Calculated properties

With HSE06, we obtain for O_i point defect near the interface of a-HfO2 on a-SiO2 (3.4 Å into the amorphous HfO2 from interface 2, bonded to 2 O at charge +2, bonded to 4 Hf at charge -2) (remark: one site in one model; the glass itself may hold the carrier; not converged with the cell's size; its depth differs with its charge; this method missed its lab check) a defect level (+2/0) above EV of a-HfO2 of 0.71 eV, a depth of the (+2/0) defect level below the conduction band edge of amorphous HfO2 of 4.85 eV, a defect level (+2/0) above EV of a-SiO2 of 1.23 eV and a depth of the (+2/0) defect level below the conduction band edge of amorphous SiO2 of 6.24 eV.

Calculations on the splitting of surface-bound SiHCl3 into adsorbed SiCl3 and one hydrogen adatom on the silicon-terminated (10-12) face of TaSi2 precovered with 6.5 iodine atoms per square nanometer (1.53 nm² cell) with harmonic transition-state theory on r2SCAN+rVV10//rev-vdW-DF2 (remark: the same calculation in rev-vdW-DF2 missed its lab check on clean surfaces' barriers; the barrier may be too high, as the path starts above the reactants' lowest state; the surface itself rearranges; the layer rearranges into a higher form than its reference, and a lower one may exist; the search may have missed a lower arrangement of the layer; may be too fast, as any rise to the separated fragments isn't counted) yield a log10 of the reactive uptake coefficient at 300 °C, excluding site blocking by the layer of -29.2.

Calculations on the reaction Al(EtCp)(CH3)2* → Al(EtCp)(CH3)* + CH3* on Al/Ir-terminated IrAl(110) with harmonic transition-state theory on RPBE//rev-vdW-DF2 (remark: an adsorbate's ring lies on the surface, and has nearly left its metal) yield a log10(kf/s⁻¹) at 200 °C of 10.0, a log10(kf/s⁻¹) at 300 °C of 10.5, a log10(kf/s⁻¹) at 400 °C of 10.9 and a 300 °C reverse rate constant per site at unit coverages, log10(k/s⁻¹) of 4.8.

With r2SCAN+rVV10, we obtain for Ti at the coincidence interface of Cu(111) with two sheets of 2H-MoS2 (substituting on the most compressed Cu site, one solute atom per 1.04 nm², matched at 19:12 surface cells, rotated by 6.6°, MoS2 strained by -0.2% and -0.2%) (remark: not checked against measurements; an idealized interface, with no sites tried inside the MoS2) an E_seg relative to a substitutional site in bulk Cu (negative if bound) of 0.00 eV.

With DD-r2SCAN, we obtain for Ga on P's site in zinc-blende GaP (F-43m) (net spin 2 μB at charge 0 and 1 μB at charge -1) (remark: the spin is unsure; such values missed their lab check) a photon energy of vertical emission on electron capture at charge 0, if radiative of 1.21 eV, a vertical photoionization energy for electron emission from charge state -1 of 1.73 eV, an Eem for hole capture at q = -1 (vertical, if radiative) of 0.62 eV and a vertical photoionization energy for hole emission from charge state 0 of 1.15 eV.

Calculations on the band of the S-H stretch of weakly hydrogen-bonded SH bonded to Ge (the higher in wavenumber of 2 such; one mode per cell) at the reacting site after the step S-H* + Hf(NMe2)4 → S-Hf(NMe2)3* + HNMe2 on Ge(100)-(2×1), with one SH and one H on each dimer, and every SH on the same side of the row (1.3 nm² cell) with r2SCAN+rVV10 (remark: not checked against measurements; the product may have lower forms) yield an out-of-plane IR intensity per cell of 0.0 km/mol.

With HISS, we obtain for Ge on Ga's site with added H near the interface of Al2O3 on cation-terminated In0.5Ga0.5As(001) (3.6 Å into the In0.5Ga0.5As from interface 1, the upper cation-terminated (001) face of In0.5Ga0.5As against Al2O3) (remark: one site in one model; the passivant doesn't stay bonded at the defect; includes a wider rearrangement of the stack; not checked against measurements) a defect passivation energy with a reservoir of H2 molecules and a mid-gap Fermi level in In0.5Ga0.5As (negative for an exothermic reaction) of 0.69 eV.

Calculations on an O atom (bonded to 1 In and 2 Ga; 3.60 Å from the defect) at interstitial H (charge -1; as H on metal; nearest metals Ga at 1.7 Å, In at 1.9 Å, Ga at 3.0 Å, Ga at 3.3 Å and In at 3.3 Å) in amorphous In-Ga oxide (In:Ga = 1:2) with r2SCAN (remark: not checked against measurements; a learned potential made the glass; usually not the lowest form at this charge; without the cell's charged background, about 0.2 eV higher per unit of positive charge; with the core hole its sign may differ) yield an initial-state contribution to the O 1s binding energy shift from the average over O atoms in the defect-free film of -0.75 eV and a defect-induced initial-state shift in the O 1s binding energy of the same atom of -0.26 eV.

With HSE06 on r2SCAN geometries, we obtain for an O atom (bonded to 4 Zn at 1.93 to 2.20 Å) in amorphous InZnO_x (In/Zn = 1/5) (defect-free, quenched sample 3) (remark: such values missed their lab check; a learned potential made the glass) a ¹⁷O quadrupole coupling constant (C_Q) of 4.27 MHz.

Calculations on a surface Ga atom (bonded to 4 O, and to O of the adsorbate; 1.9 Å below the adsorbate-free surface's top heavy atom) beside reacted atomic O (turned into HO2 (with OH from the slab, on Ga)) on hydroxylated β-Ga2O3(010) (5.8 terminal OH/nm², 5.8 bridging OH/nm²) (coverage 0.73 per nm²) with PBEsol ΔSCF on r2SCAN+rVV10 geometries (remark: its lab check passed, but had no case like this; other products may be lower) yield a ΔEB(Ga 2p3/2) relative to the substrate line of 0.09 eV.

With transition-state theory on RPBE//r2SCAN+rVV10, we obtain for the reaction Et* + H* → C2H6 (ligand's removal by adsorbed hydrogen; following C2H6 → Et* + H*) on Cu(111) surface, no adsorbates or surface termination groups (0.88 nm² cell) (remark: not checked against measurements) a log10 of the rate coefficient for crossing the barrier, in s⁻¹, at 100 °C of 7.1, a log10 of the rate coefficient for crossing the barrier, in s⁻¹, at 200 °C of 8.4, a log10 of the rate coefficient for crossing the barrier, in s⁻¹, at 300 °C of 9.2 and a log10 of the rate coefficient for crossing the barrier, in s⁻¹, at 400 °C of 9.8.

Calculations on an ordered monolayer of the amine C8H19N (R-NH2 → RNH2*, R = octyl) on clean θ-TaN(0001) (Ta-terminated) (3.84 molecules per nm², 2 per cell) with rev-vdW-DF2 (remark: not checked against measurements; the uncoated surface has a lower, rebuilt form) yield a reaction energy per molecule relative to the uncoated surface and gas-phase molecules (negative = favorable) of -1.75 eV and a ΔE_rxn per unit area (vs uncoated surface + gas, negative if exothermic) of -6.7 eV/nm².

With rev-vdW-DF2, we obtain for adsorbed SiF3N(CH3)2 on Ni–Si-terminated NiSi(010) (lattice constants ordered b < a < c) (remark: this method missed its lab check on binding energies) a ΔG of adsorption at 200 °C and a pressure of 10 Pa, harmonic adsorbate model of 0.80 eV, a ΔG of adsorption at 300 °C and a pressure of 10 Pa, harmonic adsorbate model of 1.08 eV and a ΔG of adsorption at 400 °C and a pressure of 10 Pa, harmonic adsorbate model of 1.35 eV.

With r2SCAN, we obtain for vacancy-mediated vanadium diffusion in cubic ruthenium monosilicide (#221) (on Si's site, paired with a vacancy of Si) a Bader charge on V at the saddle point of 1.12 e, a magnetic moment of V at the transition state of 1.12 μ_B, a relaxation volume at the saddle point of 3.0 Å3, a nearest vanadium-ruthenium distance at the transition state of 2.23 Å and a nearest vanadium-silicon distance at the transition state of 2.89 Å.

Calculations on a Mn_Ga-Be_i pair in gallium(III) nitride (charge +1, spin 5/2, about Cs symmetry, nucleus: Ga with 4 N at 1.90 to 1.96 Å, 3.0 Å from the atom with the most spin, mean of 2 alike) with DD-PBE0 on HSE06 geometries yield a ⁶⁹Ga quadrupolar coupling constant CQ of 9.23 MHz and a N↑ − N↓ in the atom's Voronoi cell of 0.013 electrons.

Calculations on inward diffusion of F at the Ni-terminated δ-Ni2Si(100) surface (axes b < a < c, the most weakly bound atom of an adsorbed layer of 9.6 F atoms/nm² (5 per cell), with the others left on the surface, from its most stable site on the surface to that up to 2.15 Å deep) with BEEF-vdW on rescaled rev-vdW-DF2 geometries (remark: not checked against measurements; the layer reconstructs the surface, and other reconstructions may be lower; metastable, as a structure with another adatom moved lies lower; the saddle leads to a state with another adatom moved) yield a zero-point-exclusive overall barrier height of 2.68 eV.